First-principles data

DD-PBE0 on HSE06 geometries predicts that Mg on Hf's site next to interstitial Li in monoclinic HfO2 (P21/c) (charge 0, spin 1/2, about C1 symmetry, nucleus: O with 1 Li at 1.97 Å and 3 Hf at 2.08 to 2.25 Å, 2.63 Å from the atom with the most spin) (remark: this charge is never the stable one) has an isotropic part of the ¹⁷O hyperfine tensor of -11.9 MHz, a ¹⁷O dipolar hyperfine coupling T (A∥ = a_iso + 2T) of -10.2 MHz and a Voronoi atomic spin population ρ of 0.058 electrons.